DFT results

Cu2Al3 [P-3m1], +2.4% shear strain between [11-20] and [0001] by DFT (PBEsol) -> lowest optical phonon frequency at Γ (imaginary shown as negative) 126.1 cm-1
LaInNa₂IBr₅ [P1] by DFT (r2SCAN) (remark: without LO-TO splitting) -> highest optical phonon frequency at Γ 161 cm-1
MnTe5 [P2/m] by hybrid DFT (HSE06) -> ΔEf -0.15 eV atom⁻¹
Co₃Ge [Pm-3m] by OFR2 -> magnetization M 0.78 μ_B/atom
ZnSrO₂ [P4/mmm] by RPA@r2SCAN -> ΔEf -2.19 eV atom⁻¹
AuSiAs [R3m], -3% uniaxial strain along [11-20] by DD-RSH-CAM -> computed bandgap 0.95 eV
Cd3SnS2Te2 [P3m1], at 6 GPa by LC-ωPBE+SOC -> computed lowest direct bandgap 4.979 eV
CaO₃ [Aea2], (001) in-plane biaxial strain of +0.5% by DFT (r2SCAN) (remark: without LO-TO splitting) -> highest optical phonon frequency at Γ 929 cm-1
SnPt₆Ta [P4/mmm] by MACE-MPA-0 (machine-learned potential) -> average volume per atom 16.3 Å^3/atom
Ni₂CuFe₃Ge₂ [Fmmm] by hybrid DFT (HSE06) (remark: doubtful) -> average volume per atom 12.4 Å^3/atom
HSbS2 [C2/m], +0.8% biaxial strain in the (010) plane by HSE06+D3(BJ) -> computed bandgap 1.90 eV
V₂NAs [P6₃/mmc] by DFT (r2SCAN) -> density of states within about 0.2 eV of the Fermi energy 0.772 states/eV per atom